## Mo₂SeTe₃ (space group P2₁/m)
r2SCAN+D3(BJ) results
density of states within about 0.4 eV of the Fermi level: 0.290 states/eV per atom

## Hf₂Zr₃TaN₆ (space group P3m1), -4.5% biaxial strain in the (0001) plane
r2SCAN results
density of states within about 0.4 eV of the Fermi level: 0.309 states/eV per atom
energy relative to the unstrained cell: 99.12 meV/atom
mean in-plane stress, positive in tension: -32.24 GPa

## NbW3S8 (space group Pmm2), +1.2% biaxial strain in the (010) plane
PBE+D3(BJ) results
density of states within about 0.4 eV of the Fermi level: 0.225 states/eV per atom
energy relative to the unstrained cell: 4.526 meV/atom
mean in-plane stress, positive in tension: 3.278 GPa

## Cr₅Se₈ (space group P3̄m1), at 2 GPa
PBE results
density of states within about 0.4 eV of the Fermi level: 0.452 states/eV per atom
spin polarisation near the Fermi level: 67.54 %
largest spin moment on one atom: 2.705 μB

## TaW₂N₃ (space group C2/m), at 7.5 GPa
r2SCAN+rVV10 results
density of states within about 0.4 eV of the Fermi level: 0.488 states/eV per atom

## TaNbW₂Se₈ (space group Pmm2)
GFN1-xTB (tight binding) results
density of states within about 0.4 eV of the Fermi level: 0.471 states/eV per atom

## Ti₂RuIrO₈ (space group Cmm2), -3% uniaxial strain along [010]
revTPSS results
density of states within about 0.4 eV of the Fermi level: 0.382 states/eV per atom
spin polarisation near the Fermi level: 2.05 %
largest spin moment on one atom: 0.654 μB

## NbW₃S₇Se (space group Pm), +2% biaxial strain in the (001) plane
GFN1-xTB (tight binding) results
remark: doubtful: the average over energy may be far from the value at the Fermi level itself, and can even change the other way
density of states within about 0.4 eV of the Fermi level: 0.335 states/eV per atom

## InB₅As₆ (space group Amm2), at 6 GPa
r2SCAN results
density of states within about 0.4 eV of the Fermi level: 0.121 states/eV per atom

## In₃Ag₅O₄ (space group C2/m), on the lattice of In3Na5O4
PBE results
density of states within about 0.4 eV of the Fermi level: 0.268 states/eV per atom

## ZrTa₇Si₈ (space group Amm2)
PBE results
density of states within about 0.4 eV of the Fermi level: 0.395 states/eV per atom

## CoPt₄Pd₃Si₈ (space group Pm), +3.6% uniaxial strain along [100]
r2SCAN results
density of states within about 0.4 eV of the Fermi level: 0.251 states/eV per atom
energy relative to the unstrained cell: 10.61 meV/atom
uniaxial stress, positive in tension: 6.322 GPa

## Sn₄Ge₇Si (space group P3m1), +1.6% biaxial strain in the (0001) plane, other dimensions held
PBE results
density of states within about 0.4 eV of the Fermi level: 0.128 states/eV per atom

## RuCo₃Si₈ (space group R3̄m), at 2 GPa
revTPSS results
density of states within about 0.4 eV of the Fermi level: 0.334 states/eV per atom

## Nb₅ZrN₆ (space group P3̄m1)
LAK results
density of states within about 0.4 eV of the Fermi level: 0.446 states/eV per atom

## CaTiCo₁₀ (space group P6/mmm)
rev-vdW-DF2 results
remark: doubtful
density of states within about 0.4 eV of the Fermi level: 1.431 states/eV per atom
spin polarisation near the Fermi level: -61.43 %
largest spin moment on one atom: 1.544 μB

## Pd₄Au₃Ag₂In₃ (space group P3̄m1)
LDA results
density of states within about 0.4 eV of the Fermi level: 0.339 states/eV per atom

## WTaO₄ (space group P4̄2₁m), on the lattice of WIrO4
PBEsol results
density of states within about 0.4 eV of the Fermi level: 0.365 states/eV per atom

## Co2Ni3Si10 (space group Immm), +3% uniaxial strain along [100]
PBEsol results
remark: doubtful: the average over energy may be far from the value at the Fermi level itself, and can even change the other way
density of states within about 0.4 eV of the Fermi level: 0.183 states/eV per atom

## germanium disulphide (GeS₂) (space group Pa3̄)
PBE+D3(BJ) results
density of states within about 0.4 eV of the Fermi level: 0.410 states/eV per atom
shear modulus (Hill average): 22.61 GPa
Young's modulus (Hill average): 62.39 GPa
energy relative to the I-42d structure: 308.9 meV/atom
experimental value: GeS2 (amorphous): shear modulus 6.06 GPa (glass, listed for glass transition range), Young's modulus 20 GPa

## Ta₄WVC₆ (space group P3m1)
rev-vdW-DF2 results
density of states within about 0.4 eV of the Fermi level: 0.367 states/eV per atom

## RuIr3Si8 (space group C2/m)
PBEsol results
density of states within about 0.4 eV of the Fermi level: 0.433 states/eV per atom

## TaMoS₄ (space group P3̄m1), +0.8% biaxial strain in the (10-10) plane
PBE+D3(BJ) results
density of states within about 0.4 eV of the Fermi level: 0.316 states/eV per atom
energy relative to the unstrained cell: 0.749 meV/atom
mean in-plane stress, positive in tension: 1.014 GPa

## Zr₂SeTe₃ (space group P3m1), on the lattice of Mo2SeTe3
rVV10 results
density of states within about 0.4 eV of the Fermi level: 0.889 states/eV per atom
elastic constant C11: -17.16 GPa
elastic constant C12: 88.36 GPa
elastic constant C13: 60.03 GPa
elastic constant C33: 103.1 GPa
elastic constant C44: 11.47 GPa

## TaWN₂ (space group P3m1), on the lattice of MoWN2
PBE results
density of states within about 0.4 eV of the Fermi level: 0.363 states/eV per atom

## Ti₈Si₇Ge (space group P2/m), -2.4% uniaxial strain along [100]
vdW-DF-C09 results
density of states within about 0.4 eV of the Fermi level: 0.587 states/eV per atom

## Sn5CdO6 (space group Pm)
LDA results
density of states within about 0.4 eV of the Fermi level: 0.107 states/eV per atom

## Co₅Ni₃Si₂Ge₂ (space group Pmm2)
AM05 results
density of states within about 0.4 eV of the Fermi level: 0.892 states/eV per atom
spin polarisation near the Fermi level: -5.88 %
largest spin moment on one atom: 0.184 μB

## V₂SeTe₃ (space group P3̄m1)
LDA results
density of states within about 0.4 eV of the Fermi level: 0.741 states/eV per atom
spin polarisation near the Fermi level: -15.42 %
largest spin moment on one atom: 0.662 μB

## Ta3NbTi2C6 (space group C2), at 5 GPa
r2SCAN results
density of states within about 0.4 eV of the Fermi level: 0.291 states/eV per atom

## Ge₅Si₃C₄ (space group Pm)
PBE results
density of states within about 0.4 eV of the Fermi level: 0.068 states/eV per atom

## TiTa2Nb3N6 (space group P3m1), +1.6% biaxial strain in the (0001) plane
r2SCAN results
density of states within about 0.4 eV of the Fermi level: 0.295 states/eV per atom
energy relative to the unstrained cell: 12.66 meV/atom
mean in-plane stress, positive in tension: 11.57 GPa